Simulation summary

formula & system & functional & remark & result \\
\hline
O vacancy with 2 N in place of 2 O beside it near the interface of amorphous Al2O3 on bixbyite In2O3(001) & site in bixbyite In$_{2}$O$_{3}$, depth 0.0 Å, origin at interface 1 & HSE06 & one site in one model & net spin moment (charge state +2) 0.00 μB \\
interstitial hydrogen near the interface between HfO$_{2}$ and Si(001) & 6.9 Å into the amorphous HfO2 from interface 2, the lower (001) face of Si against HfO2, bonded to 1 O at charge +1, bonded to 2 Hf at charge -1 & HSE06 & one site in one model & net spin moment (charge state +1) 0.00 μB; length of the H atom's shortest bond, to O (charge state +1) 0.999 Å; intrinsic atomic orbital (IAO) charge of the H atom (charge state +1) 0.37 e \\
an O vacancy near the interface of amorphous HfO2 on amorphous InGa3Zn2O8 & 3.0 Å into the amorphous HfO2 from interface 2, at a site bonded to 3 Hf & HSE06 & one site in one model & net spin moment (charge state +1) 1 μB; shortest distance across the vacancy, Hf-Hf (charge state +1) 3.65 Å; largest Hirshfeld spin of one atom, on Hf (charge state +1) 0.34 μB \\
As dangling bond (backed by one As, one Ga and one In) with added H near the interface of Al2O3 on As-terminated In0.5Ga0.5As(001) & 0.9 Å beneath the top (001) surface of In$_{0.5}$Ga$_{0.5}$As, As-terminated, in contact with Al$_{2}$O$_{3}$, interface 1 & HSE06 & one site in one model; the defect moves or rebonds away from this site & net spin moment (charge state -2) 0.00 μB \\
complex of an O vacancy and 2 substitutional Y (replacing 2 neighboring Hf) close to the amorphous HfO$_{2}$/amorphous In$_{2}$O$_{3}$ interface & a-HfO$_{2}$ side of interface 1, d = 0.0 Å & HSE06 & one site in one model & net spin moment (charge state 0) 0.00 μB \\
In on As's site near the interface of Al2O3 on In-terminated InAs(001) & 5.1 Å into the InAs from interface 1, the upper cation-terminated (001) face of InAs against Al2O3, at a site bonded to 4 In & HSE06 & one site in one model & net spin moment (charge state -1) 1 μB; length of the In atom's shortest bond, to In (charge state -1) 2.702 Å; intrinsic atomic orbital (IAO) charge of the In atom (charge state -1) -0.27 e; largest Hirshfeld spin of one atom, on In (charge state -1) 0.23 μB \\
Se vacancy near the interface of amorphous HfO2 on monolayer WSe2 & 1.6 Å from interface 2 on the monolayer WSe$_{2}$ side, 3-fold W-coordinated site & HSE06+D3(BJ) & one site in one model & net spin moment (charge state -2) 0.00 μB; shortest distance across the vacancy, W-W (charge state -2) 2.81 Å \\
one Br atom on free-standing monolayer h-BN with a four-atom hole (one N and its three neighbours) whose 6 rim atoms are replaced by O & transition-state structure for through-plane transport & RPBE-D3(0) on r2SCAN+rVV10 geometries & - & net spin moment 1 μB \\
extra La atom in amorphous hydrogenated SiC (SiC:H) containing 42% H & charge state q = +1, arithmetic mean over cells & r2SCAN & the glass is a bond-switching model & net spin moment (at the start of migration) 0 μB; distance from La to its nearest atom (at the start of migration) 2.17 Å; strain energy of the glass (at the start of migration) 4.06 eV \\
near-interface O vacancy in SiO$_{2}$/4H-SiC(1$\bar{1}$00) & layer: amorphous SiO$_{2}$, distance from interface 2: 5.5 Å, bonded atoms: 2 Si & HSE06 & one site in one model & net spin moment (charge state +1) 1 μB; shortest distance across the vacancy, Si-Si (charge state +1) 3.96 Å; largest Hirshfeld spin of one atom, on Si (charge state +1) 0.61 μB \\
O vacancy near an interface of the HfO$_{2}$/SiO$_{2}$/Si(001) stack & 0.1 Å into the amorphous SiO2 from interface 2, the first interface of SiO2 with HfO2, at a site bonded to 2 Hf + 1 Si & HSE06 & one site in one model & net spin moment (charge state +2) 0.00 μB; shortest distance across the vacancy, Hf-Hf (charge state +2) 3.80 Å \\
oxygen vacancy (V_O) close to the interface between amorphous Al$_{2}$O$_{3}$ and amorphous In$_{3}$GaZn$_{2}$O$_{8}$ & 2.6 Å from interface 1 in a-In$_{3}$GaZn$_{2}$O$_{8}$, coordinated by 3 In and 1 Zn & HSE06 & one site in one model & net spin moment (charge state +1) 1 μB; shortest distance across the vacancy, In-In (charge state +1) 3.12 Å; largest Hirshfeld spin of one atom, on In (charge state +1) 0.44 μB \\